- alpha-Al2O3, defect pair of carbon replacing oxygen and germanium replacing aluminum (C_O–Ge_Al), charge state -1: DFT (r2SCAN) (remark: such values missed their lab check) oxygen 1s initial-state core-level shift (CLS) in binding energy with respect to the pristine crystal, for the one atom with the lower value among 2 inequivalent types 2.3 Å from the center of the defect -0.71 eV, initial-state O 1s core-level binding energy shift relative to the pristine crystal for an atom 2.3 Å from the defect center (higher value of 2 inequivalent site types at that distance) 0.12 eV, oxygen 1s initial-state core-level shift (CLS) in binding energy with respect to the pristine crystal, for the one atom with the lower value among 2 inequivalent types 2.4 Å from the center of the defect -0.49 eV, initial-state O 1s core-level binding energy shift relative to the pristine crystal for an atom 2.4 Å from the defect center (higher value of 2 inequivalent site types at that distance) 0.11 eV, defect-induced change in the 1s binding energy of one oxygen atom 2.8 Å from the center of the defect (initial-state model, relative to the perfect crystal) -0.91 eV, defect-induced change in the 1s binding energy of one oxygen atom 2.9 Å from the center of the defect (initial-state model, relative to the perfect crystal) 0.07 eV
- Ge-doped monoclinic ZrO2 (P21/c) with 3.12% of cation sites substituted, stress-free, Zr31GeO64 SQS supercell, one configuration: DFT-PBEsol tr(ε^S)/3 (static, relative) 20.6, smallest eigenvalue of the static ε_r tensor at zero strain change 17.1, intermediate principal static dielectric constant (strain-clamped) 21.2, maximum principal value of the clamped static dielectric tensor (constant strain) 23.4
- aqueous cleavage of the Si-Cl bond of Si(OSiH3)3-Cl (a cluster model of SiO2 with leftover Cl) by HF, 3 additional explicit waters, etchant concentration 1 mol/L, associative mechanism, alternative to the lowest-energy path located: LC-ωPBE-D3(BJ)/SMD//B3LYP-D4 (remark: this method missed its lab check) Gibbs free energy of activation ΔG‡ at 25 °C for the greatest climb from the reactants or any previously reached minimum 56.1 kJ mol⁻¹
- methylated amorphous SiO2 (a model of SiOCH), with 2.8 Si-CH3 and 1.4 OH per nm², reaction O-H* + Ge2H6 → O-GeH3* + GeH4, 1.45 nm² cell: r2SCAN+rVV10 (remark: one patch of a glass that a learned potential made; the slab may have a lower form) Bader charge of the reacting O atom at the transition state -1.46 e, Bader charge of the reacting H atom at the transition state 0.51 e
- orthorhombic NiSi (Pnma), aluminum replacing silicon (Al_Si): DFT (r2SCAN) ΔV_rel, 192-site supercell 1.6 Å³, shortest defect–Ni distance 2.37 Å, displacement of the Al defect atom from its site center 0.09 Å, QTAIM charge of the Al defect atom 1.99 e
- InGaZnO4 in the amorphous state, O atom (neighbours Ga at 1.98 Å (which has 4 O), In at 2.13 Å (5 O), Zn at 2.16 Å (5 O), In at 2.20 Å (5 O); 2.27 Å from the defect) at an O vacancy (charge +2; the missing O was bonded to 1 In, 2 Ga and 1 Zn; nearest metals Ga at 2.3 Å, In at 2.4 Å, Ga at 2.5 Å, Ga at 2.8 Å and Zn at 2.9 Å), broadening of 1 eV, energy axis shifted so the ZnO peak matches experiment: LAK with a full core hole on r2SCAN geometries (remark: not checked against measurements; a learned potential made the glass) O K-edge absorption cross section at the 1st of 3 peaks 1.09 Mb, oxygen K-edge photoabsorption cross section at peak 2 of 3 0.53 Mb, O K-edge XANES peak cross-section (peak 3 of 3) 0.53 Mb
- GdScO3 with the perovskite structure, coherent (001) layer, biaxial misfit strain u_m = 0%, Pnma phase: r2SCAN+rVV10 (remark: not checked against measurements; functionals give different space groups) average Gd bond length 2.358 Å, d_min of Gd bonds 2.245 Å, ECN of Gd 6, maximum gadolinium offset with respect to its site in the ideal structure 0.37 Å, average Sc bond length 2.094 Å, d_min of Sc bonds 2.077 Å
- gaseous GaMe3(AsH3), name: (arsine)trimethylgallium: PBE0-D3(BJ)//ωB97X-D3(BJ) (remark: not checked against measurements; the ion is at best metastable; a dipole-bound anion wouldn't show in this basis) AEA 0.07 eV
- GaN (0001) face bearing H2O on one in four first-layer Ga atoms and OH on all the others, once Br has displaced 2.9 OH/nm², surface area of 1.05 nm² per cell: r2SCAN+rVV10 (remark: a rebuilt layer, which a real surface needn't reach; the polar slab has an unscreened field; the starting surface has a lower form) average Bader charge, before surface modification, on surface Ga atoms that receive 1 added Br 1.74 e, avg. Bader partial charge, surface Ga carrying 1 added Br, after modification 1.61 e, initial mean bond distance to back-bonded N neighbours, intact bonds, for surface Ga that takes up 1 added Br 1.945 Å, mean interatomic distance along intact Ga–N back bonds in the modified surface, for surface Ga binding 1 added Br 1.940 Å
- gas-phase reaction Ga(NMe2)2(OH) → Ga(NMe2)2 + OH: PBE0-D3(BJ) Ga-O bond length to the leaving ligand in the reactant 1.786 Å, summed Wiberg-Mayer bond order to the departing ligand 0.84, relaxed force constant of the cleaved bond, before cleavage 356 N/m, q_Bader(LG), reactant (LG = leaving group) -0.66 e, unrelaxed electronic dissociation energy 441 kJ mol⁻¹
- amorphous HfO2 on an amorphous InGaZn4O7 substrate, Hf atom (bonded to 5 O at 2.02 to 2.17 Å and 1 H at 2.24 Å; bonded to the added H; 0.3 Å into the amorphous HfO2 from the interface) at an O vacancy with added 2 H (charge +2; 0.1 Å into the amorphous InGaZn4O7 from the interface) in a stack: r2SCAN ΔSCF on HSE06 geometries (remark: atoms' shifts narrowly missed their lab check; one small model of the interface; includes a wider rearrangement of the stack; the frozen core made Hf's shifts 21% too large in test molecules) ΔE_B(Hf 4f) relative to the same atom in the defect-free system 0.34 eV
- antipolar orthorhombic (Pbca) ZrO2 with Ta on 3.12% of the cation sites and N on 1.56% of the anion sites, stress-free, one quasi-random Zr31TaO63N cell: r2SCAN+rVV10 average QTAIM atomic charge of Ta 2.96 e, average QTAIM atomic charge of Zr 2.69 e, average QTAIM atomic charge of N -1.63 e, average QTAIM atomic charge of O -1.34 e
- orthorhombic Ru2Si (Pnma): rev-vdW-DF2 highest phonon wavenumber, LO-TO splitting not included 380 cm⁻¹, ZPE 0.041 eV per atom, molar vibrational entropy at 298 K (per mole of formula units) 80.7 J/(mol K)
- hydrogen-free silicon oxycarbide glass with 9 atomic percent carbon (simulated as Si42C10O64), reaction Si-O + H2O → Si-OH + H-O of one molecule with one Si-O bond, at a single typical bond 1.61 Å long, where the attacked silicon has 4 Si–O bonds and the leaving oxygen has 2 O–Si bonds 129° apart, ahead of the molecule's arrival: r2SCAN+rVV10 (remark: the glass is a bond-switching model) partial charge of the attacked silicon from Bader analysis 3.27 e, Bader charge of the leaving oxygen -1.63 e
- Ni + W system (two neutral atoms in free space), positive sign corresponds to δ+ on W, lowest electronic state obtained: scalar-relativistic r2SCAN electric dipole moment at an internuclear distance of 0.35 Å -2.08 D, electric dipole moment at an internuclear distance of 0.4 Å 0.51 D, electric dipole moment at an internuclear distance of 0.45 Å 0.47 D, electric dipole moment at an internuclear distance of 0.5 Å 0.44 D, electric dipole moment at an internuclear distance of 0.6 Å 4.88 D, electric dipole moment at an internuclear distance of 0.7 Å 2.47 D
- O vacancy in amorphous In–Ga–Zn–O with a cation ratio In:Ga:Zn of 1:1:2, mean value over the sites: DD-PBE0 (remark: a learned potential made the glass; not checked against measurements; in r2SCAN it would probably ionise first at most sites; a larger cell would probably lower r2SCAN's barrier at most sites) lowest single-hop barrier, charge 0, vacancy moving 1.86 eV